{"formula": "monoclinic Ag6STeI2", "sg": "C2, no. 5", "xc": "HSE06@PBE", "calculated smallest direct gap [eV]": 1.364}
{"formula": "hexagonal NiBN2", "sg": "P-6m2, no. 187", "xc": "PET-OMat-S (machine-learned potential)", "remark": "doubtful: it includes the strain energy of another functional's geometry", "E_f [eV/atom]": 0.3}